Simulation summary

bixbyite indium(III) oxide [Ia3̄], Ga replacing In next to Mo replacing In (Ga_In–Mo_In), charge +2, spin 1/2, on the In site with 6 O at a mean 2.19 Å and the In site with 6 O at a mean 2.19 Å, about C1 symmetry, nucleus: Mo with 6 O at 1.82 to 2.21 Å, part of the defect and with the most spin by r2SCAN on HSE06 geometries (remark: not checked against measurements) → quadrupole coupling constant e²qQ/h of ⁹⁵Mo -2.59 MHz